DFT results

r2SCAN+rVV10 run on Cl-covered Si(001)-2×1 with rebonded SB steps, reaction H2(g) + Cl* → H* + HCl(g) (exchange with a surface group; the two bonds swap partners) at a surface Si atom that is rebonded to a step, periodic surface cell, 4.73 nm² (remark: not checked against measurements; includes a rearrangement after desorption) finished: overall barrier (largest rise from any state to a later one, desorption included) = 1.99 eV
ωB97M-V//r2SCAN+rVV10 run on F-covered monoclinic ZrO2(-111), 18.0 F atoms/nm², ligand transfer F* + BCl3 → Cl* + BFCl2, which hands Cl to a top Zr atom (originally bonded to 5 F and 3 O), 1.33 nm^2 surface supercell (remark: r2SCAN+rVV10 missed its lab check on barriers; a higher saddle may lie on the way; includes a rearrangement after desorption; the starting site has a lower form; the surface is metastable, as it has a lower form) finished: overall barrier (largest rise from any state to a later one, desorption included) = 0.40 eV
ωB97M-V//r2SCAN+rVV10 with a CCSD(T) cluster correction run on α-cristobalite SiO2(101) with 4.9 single silanols per nm², reaction O-SiMe2(NMe2)* + OH → O-SiMe(NMe2)(CH2)* + H2O (hydrogen abstraction by a radical; following O-H* + SiMe2(NMe2)2 → O-SiMe2(NMe2)* + HNMe2; the grafted Si is bonded to one O of the surface), 1.63 nm² cell (remark: not checked against measurements; no saddle was found) finished: overall barrier (largest rise from any state to a later one, desorption included) = 0.13 eV
rev-vdW-DF2 run on H out-diffusion at the Rh(100) surface, initial state: most stable subsurface site down to 2.15 Å, final state: most stable surface site, 1.7 H atoms nm⁻² finished: overall barrier (without zero-point energy) = 0.29 eV, zero-point correction to the barrier = 0.06 eV, rate prefactor (300 °C) = 6.7e+12 s⁻¹
rev-vdW-DF2 run on C out-diffusion at the W(110) surface, 1.8 C atoms/nm², from the lowest-energy site at a depth of 2.15–4.3 Å to the lowest-energy site within 2.15 Å below the surface finished: overall barrier (without zero-point energy) = 1.73 eV, zero-point correction to the barrier = -0.04 eV, rate prefactor (300 °C) = 8.7e+12 s⁻¹
rev-vdW-DF2 run on C out-diffusion at the Pd(111) surface, initial state: most stable subsurface site down to 2.15 Å, final state: most stable surface site, 1.7 C atoms nm⁻² finished: overall barrier (without zero-point energy) = 0.96 eV, zero-point correction to the barrier = 0 eV, rate prefactor (300 °C) = 5.9e+12 s⁻¹
r2SCAN+rVV10 run on Ir(111) with 1.0 Br per nm² on its terrace, etch step *IrBr + *Br → IrBr2(g) (the Ir is an adatom, and takes Br from the terrace), 1.02 nm² cell (remark: not checked against measurements; the open-shell product is less sure; the saddle may be that of another motion) finished: overall barrier (largest rise from any state to a later one, desorption included) = 5.01 eV
r2SCAN+rVV10 run on Pt(111) with 5.6 Cl/nm² on the terrace, etch step *PtCl2 + *Cl → PtCl3(g) (the Pt is an adatom, and takes Cl from the terrace), 1.07 nm^2 surface supercell (remark: not checked against measurements; its electronic state is in doubt; the open-shell product is less sure) finished: overall barrier (largest rise from any state to a later one, desorption included) = 4.02 eV
BEEF-vdW on rescaled rev-vdW-DF2 geometries run on near-surface diffusion of O away from the bulk in Ni/Si-terminated NiSi(111), axes b < a < c, the most weakly bound atom of an adsorbed layer of 10.4 O atoms/nm² (8 per cell), with the others left on the surface, from its most stable site up to 2.15 Å deep to that on the surface (remark: not checked against measurements; the layer reconstructs the surface, and other reconstructions may be lower; metastable, as a structure with another adatom moved lies lower; the saddle leads to a state with another adatom moved) finished: overall barrier (without zero-point energy) = 0.65 eV
RPBE on rescaled rev-vdW-DF2 geometries run on inward migration of hydrogen at the Al/Sc-terminated (111) surface of Al3Sc, 1.1 H atoms/nm², from the lowest-energy site within 2.15 Å below the surface to the lowest-energy site at a depth of 2.15–4.3 Å (remark: not checked against measurements) finished: overall barrier (without zero-point energy) = 0.33 eV
RPBE//r2SCAN+rVV10 run on Mo(110) with 5.4 Cl/nm² on the terrace, etch step *MoCl3 + *Cl → MoCl4(g) (the Mo is an adatom, and takes Cl from the terrace), 1.12 nm^2 surface supercell (remark: not checked against measurements; a structure isn't fully relaxed; its electronic state is in doubt; the open-shell product is less sure) finished: overall barrier (largest rise from any state to a later one, desorption included) = 2.43 eV
RPBE on rescaled rev-vdW-DF2 geometries run on near-surface diffusion of C away from the bulk in Co/Si-terminated CoSi2(110), 1.2 C atoms/nm², from the lowest-energy site at a depth of 2.15–4.3 Å to the lowest-energy site within 2.15 Å below the surface (remark: not checked against measurements; metastable, as a structure with a displaced host atom lies lower; a lower route may have been missed; a lower minimum on the inner side makes the barrier from there higher) finished: overall barrier (without zero-point energy) = 0.54 eV
HSE06-D3(BJ)//r2SCAN+rVV10 run on β-phase Si3N4 (0001) surface functionalized with OH at 6.0 groups/nm² and NH at 6.0 groups/nm², etch step (*N)2(*NH)SiF + HF(g) + NH3(g) → (*N)(*NH)SiF2 + *NH + NH3(g) (HF breaking the Si-N back bond (to *N), with NH3 as the proton's relay), supercell cross-section 1.50 nm² (remark: r2SCAN+rVV10 missed its lab check on barriers; a better way to the gas may need less; the surface is metastable, as it has a lower form) finished: overall barrier (largest rise from any state to a later one, desorption included) = 1.36 eV
HSE06-D3(BJ)//r2SCAN+rVV10 run on F-covered monoclinic HfO2(-111), 18.3 F atoms/nm², ligand transfer F* + TiCl4 → Cl* + TiFCl3, which hands Cl to a top Hf atom (originally bonded to 5 F and 3 O; already with 1 Cl in place of as many F), 1.31 nm^2 surface supercell (remark: r2SCAN+rVV10 missed its lab check on barriers; the ligand ends on another atom; the saddle may be that of another motion; the starting surface has a lower form; the surface is metastable, as it has a lower form) finished: overall barrier (largest rise from any state to a later one, desorption included) = 0.71 eV
RPBE//r2SCAN+rVV10 run on F/H-terminated AlN(10-10) (one F per surface Al, one H per surface N), etch step *AlF + *NH + HF(g) + HF(g) → *AlF-F + *NH-H + HF(g) (HF splitting its H-F bond over AlF and NH, with a second HF as the proton's relay), supercell cross-section 0.93 nm² (remark: not checked against measurements; a better way to the gas may need less) finished: overall barrier (largest rise from any state to a later one, desorption included) = 2.39 eV
RPBE on rescaled rev-vdW-DF2 geometries run on inward diffusion of H at the ferromagnetic Co(0001) surface, H coverage 2.1 atoms/nm², from the most stable surface site to the most stable subsurface site up to 2.15 Å deep finished: overall barrier (without zero-point energy) = 0.92 eV
r2SCAN+rVV10 run on Re(0001) with 1.0 F per nm² on its terrace, etch step *Re + *F → ReF(g) (the Re is an adatom, and takes F from the terrace), 1.05 nm² cell (remark: not checked against measurements; a higher saddle may lie on the way; the open-shell product is less sure) finished: overall barrier (largest rise from any state to a later one, desorption included) = 7.14 eV
r2SCAN+rVV10 on rescaled rev-vdW-DF2 geometries run on outward diffusion of B at the Al/Ni-terminated NiAl(110) surface, 1.4 B atoms/nm², from its most stable site up to 2.15 Å deep to that on the surface (remark: not checked against measurements) finished: overall barrier (without zero-point energy) = 0.13 eV
rev-vdW-DF2 run on F out-diffusion at the Si-terminated C54-TiSi2(111) surface, axes a < b < c, the most weakly bound atom of an adsorbed layer of 10.3 F atoms/nm² (7 per cell), with the others left on the surface, from its most stable site up to 2.15 Å deep to that on the surface (remark: not checked against measurements; the clean surface is partly reconstructed; the layer reconstructs the surface, and other reconstructions may be lower; a whole plane shifted sideways, so it may depend on the slab's size; the saddle leads to a state with a displaced host atom) finished: overall barrier (without zero-point energy) = 0.39 eV, zero-point correction to the barrier = -0.02 eV, rate prefactor (300 °C) = 7e+12 s⁻¹
BEEF-vdW on rescaled rev-vdW-DF2 geometries run on B migration at Ru(0001) (toward the bulk), B coverage 1.7 atoms/nm², from the most stable surface site to the most stable subsurface site up to 2.15 Å deep (remark: not checked against measurements) finished: overall barrier (without zero-point energy) = 1.67 eV
r2SCAN+rVV10 on rescaled rev-vdW-DF2 geometries run on C migration at Ta(110) (toward the bulk), 1.6 C atoms/nm², from the lowest-energy site within 2.15 Å below the surface to the lowest-energy site at a depth of 2.15–4.3 Å finished: overall barrier (without zero-point energy) = 1.99 eV
rev-vdW-DF2//r2SCAN+rVV10 run on Cu(100) with 8.9 F/nm² on the terrace, etch step *CuF + *F → CuF2(g) (the Cu is an adatom, and takes F from the terrace), 1.01 nm^2 surface supercell (remark: not checked against measurements; the open-shell product is less sure; the saddle may be that of another motion) finished: overall barrier (largest rise from any state to a later one, desorption included) = 2.56 eV
HSE06-D3(BJ)//r2SCAN+rVV10 run on fluorinated ZnO(10-10) in the wurtzite structure, 11.9×10¹⁴ F/cm², ligand transfer F* + GaCl3 → Cl* + GaFCl2, which hands Cl to a top Zn atom (originally bonded to 4 F and 1 O), 1.34 nm^2 surface supercell (remark: r2SCAN+rVV10 missed its lab check on barriers; a higher saddle may lie on the way; a lower path may exist; a surface atom is also pulled from its site; other bonds change too; the barrier may be largely the molecule's release from another site; the product has a lower form; the surface is metastable, as it has a lower form) finished: overall barrier (largest rise from any state to a later one, desorption included) = 2.50 eV
ωB97M-V//r2SCAN+rVV10 run on chlorine-terminated Si(001)-2×1 surface, reaction SiH4(g) + Cl* → H* + SiH3Cl(g) (exchange with a surface group; the two bonds swap partners) at a surface Ge atom next to Si, periodic surface cell, 2.36 nm² (remark: not checked against measurements; includes a rearrangement after desorption; other bonds change too) finished: overall barrier (largest rise from any state to a later one, desorption included) = 1.36 eV